DFT results

[TASK on r²SCAN+rVV10 geometries] a shorted capacitor of polar (Pca21) HfO2 (111) between Ru(0001) electrodes, 6 cation planes thick, hcp Ru strained to fit the film, abrupt single-domain model, polarization counted from cubic fluorite, with 1 O added for each outermost cation at its top interface, polarized away from the top interface (remark: not checked against measurements): out-of-plane electric field E_film (negative if opposed to the polarization P) = -5.5 MV/cm